1. gas-phase dissociative ionization e⁻ + nPr → C2H5⁺ + CH2 + 2 e⁻, parent molecule: propyl radical: PBE0-D3(BJ)//ωB97X-D3(BJ) (remark: not checked against measurements) thermochemical threshold energy at 0 K 12.31 eV
2. dissociative (e,2e) reaction of gas-phase CH₂BrI leading to neutral CH₂Br and the I⁺ ion: CCSD(T)//ωB97X-D3(BJ) thermochemical threshold energy at 0 K 12.36 eV
3. gas-phase dissociative electron attachment e⁻ + SnCpMe3 → SnMe3 + Cp⁻: PBE0-D3(BJ)//ωB97X-D3(BJ) (remark: not checked against measurements) thermochemical threshold energy at 0 K 0.66 eV
4. dissociative electron ionisation of isolated Sc(SiH₃)₃ (products: Sc(SiH₃)₂, SiH₃⁺, 2 e⁻): B2GP-PLYP-D3(BJ)//ωB97X-D3(BJ) (remark: not checked against measurements) thermochemical threshold energy at 0 K 10.32 eV
5. gas-phase ion-pair formation e⁻ + SnMeBr2 → SnMeBr⁺ + Br⁻ + e⁻: ωB97M-V//ωB97X-D3(BJ) (remark: not checked against measurements) thermochemical threshold energy at 0 K 7.14 eV
6. the gas-phase dissociative electron attachment e⁻ + AlMe2(OH2) → AlMe2⁻ + H2O: ωB97M-V//ωB97X-D3(BJ) (remark: not checked against measurements) thermochemical threshold energy at 0 K -0.43 eV
7. gas-phase dissociative ionization e⁻ + MoMeF5 → MoF5⁺ + CH3 + 2 e⁻: r²SCAN-D4//ωB97X-D3(BJ) (remark: not checked against measurements) thermochemical threshold energy at 0 K 10.90 eV
8. gas-phase dissociative electron attachment e⁻ + SnH3(NEt2) → SnH3 + NEt2⁻: PBE0-D3(BJ)//ωB97X-D3(BJ) (remark: not checked against measurements) thermochemical threshold energy at 0 K 1.79 eV
9. gas-phase electron-impact dissociative ionization e + Mo(CO)₅(OH₂) → Mo(CO)₅⁺ + H₂O + 2e: PBE0-D3(BJ)//ωB97X-D3(BJ) (remark: not checked against measurements) thermochemical threshold energy at 0 K 9.05 eV
10. the gas-phase dissociative electron attachment e⁻ + RuCl2(NH2) → RuCl(NH2) + Cl⁻: CCSD(T)//ωB97X-D3(BJ) (remark: not checked against measurements) thermochemical threshold energy at 0 K -0.46 eV
11. the gas-phase ion-pair formation e⁻ + SiF2(OSiH3) → SiF2⁻ + SiH3O⁺ (rearranged) + e⁻: PBE0-D3(BJ)//ωB97X-D3(BJ) (remark: not checked against measurements) thermochemical threshold energy at 0 K 9.47 eV
12. the gas-phase dissociative ionization e⁻ + PCl2(NEtMe) → PCl2⁺ + NEtMe + 2 e⁻: B2GP-PLYP-D3(BJ)//ωB97X-D3(BJ) (remark: not checked against measurements) thermochemical threshold energy at 0 K 11.67 eV
13. the gas-phase dissociative electron attachment e⁻ + NHCl → NH + Cl⁻: r²SCAN-D4//ωB97X-D3(BJ) (remark: not checked against measurements) thermochemical threshold energy at 0 K -0.80 eV
14. dissociative (e,2e) reaction of gas-phase MoO₂F leading to neutral MoOF and the O⁺ ion: r²SCAN-D4//ωB97X-D3(BJ) (remark: not checked against measurements) thermochemical threshold energy at 0 K 20.18 eV
15. gas-phase negative ion formation via e⁻ + MoF₂(NH₂) → MoF(NH₂)⁻ + F: PBE0-D3(BJ)//ωB97X-D3(BJ) (remark: not checked against measurements; a ground state's spin is unsure) thermochemical threshold energy at 0 K 4.85 eV
16. the gas-phase ion-pair formation e⁻ + TaOI2 → TaI2⁺ + O⁻ + e⁻: B2GP-PLYP-D3(BJ)//ωB97X-D3(BJ) (remark: not checked against measurements) thermochemical threshold energy at 0 K 14.16 eV
17. gas-phase dissociative ionization e⁻ + GaMe3 → GaMe2⁺ + CH3 + 2 e⁻: B2GP-PLYP-D3(BJ)//ωB97X-D3(BJ) (remark: not checked against measurements) thermochemical threshold energy at 0 K 9.05 eV
18. gas-phase dissociative electron attachment e⁻ + GeCl2(OMe2) → GeCl(OMe2) + Cl⁻: r²SCAN-D4//ωB97X-D3(BJ) (remark: not checked against measurements) thermochemical threshold energy at 0 K 0.58 eV
19. gas-phase ion-pair formation e⁻ + HfCl2(OEt) → HfCl(OEt)⁺ + Cl⁻ + e⁻: r²SCAN-D4//ωB97X-D3(BJ) (remark: not checked against measurements) thermochemical threshold energy at 0 K 8.37 eV
20. gas-phase DEA reaction CF₃OCH₃ + e⁻ → CF₃OCH₂ + H⁻, parent molecule: methyl trifluoromethyl ether: CCSD(T)//ωB97X-D3(BJ) (remark: not checked against measurements) thermochemical threshold energy at 0 K 3.56 eV
21. dissociative electron capture by PtO yielding Pt⁻ + O in the gas phase: PBE0-D3(BJ)//ωB97X-D3(BJ) (remark: not checked against measurements; includes a large, rough spin-orbit shift) thermochemical threshold energy at 0 K 2.02 eV
22. gas-phase ion-pair formation e⁻ + Mg(NH2)(NEtMe) → Mg(NEtMe)⁺ (rearranged) + NH2⁻ + e⁻: CCSD(T)//ωB97X-D3(BJ) (remark: not checked against measurements) thermochemical threshold energy at 0 K 9.53 eV
23. dissociative electron ionisation of an isolated SiH₂ClBr molecule into SiH₂Cl⁺, atomic bromine and 2 outgoing electrons: CCSD(T)//ωB97X-D3(BJ) (remark: not checked against measurements) thermochemical threshold energy at 0 K 11.81 eV
24. gas-phase ion-pair formation e⁻ + AlMe(OSiH3) → Al(OSiH3)⁺ + CH3⁻ + e⁻: ωB97M-V//ωB97X-D3(BJ) (remark: not checked against measurements) thermochemical threshold energy at 0 K 10.19 eV
25. fragmentation of an isolated TiCl₃(NH₂) molecule into TiCl₃⁻ and NH₂ upon electron attachment: CCSD(T)//ωB97X-D3(BJ) (remark: not checked against measurements; a large triples correction) thermochemical threshold energy at 0 K 1.59 eV
26. gas-phase ion-pair formation e⁻ + MoCl3(NCMe)2 → MoCl3(NCMe)⁻ + MeCN⁺ + e⁻, NCMe: acetonitrile: ωB97M-V//ωB97X-D3(BJ) (remark: not checked against measurements) thermochemical threshold energy at 0 K 10.64 eV
27. gas-phase dissociative electron attachment e⁻ + GaMe(NMe3) → Ga(NMe3) + CH3⁻: CCSD(T)//ωB97X-D3(BJ) (remark: not checked against measurements) thermochemical threshold energy at 0 K 2.60 eV
28. the gas-phase dissociative electron attachment e⁻ + ZrCpMe2 → ZrCpMe⁻ + CH3: r²SCAN-D4//ωB97X-D3(BJ) (remark: not checked against measurements; a ground state's spin is unsure) thermochemical threshold energy at 0 K 2.18 eV
29. gas-phase dissociative ionization e⁻ + AlMe(NEt2) → Al(NEt2)⁺ + CH3 + 2 e⁻: CCSD(T)//ωB97X-D3(BJ) (remark: not checked against measurements) thermochemical threshold energy at 0 K 9.35 eV
30. gas-phase electron-impact reaction e + La(SiH₃)₃ → La(SiH₃)₂⁺ + SiH₃ + 2e with rearrangement of the cation: r²SCAN-D4//ωB97X-D3(BJ) (remark: not checked against measurements) thermochemical threshold energy at 0 K 7.46 eV
31. dissociative electron ionisation of an isolated MoClBr₃ molecule into MoBr₃⁺, atomic chlorine and 2 outgoing electrons: CCSD(T)//ωB97X-D3(BJ) (remark: not checked against measurements; some of this molecule's thresholds have a large triples correction) thermochemical threshold energy at 0 K 12.04 eV
32. dissociative electron ionisation of isolated WCl₅(NCO) (products: WCl₅, NCO⁺, 2 e⁻): B2GP-PLYP-D3(BJ)//ωB97X-D3(BJ) (remark: not checked against measurements) thermochemical threshold energy at 0 K 14.69 eV